Computed values

Compound; Theory; Remark; Work of separation (WoS) [J/m2]
Ag3Sn(001) [Pmmn]/SrCaGe(100) [Pnma], lattice match 3; r²SCAN+rVV10; this method failed a lab check: work of separation; 1.21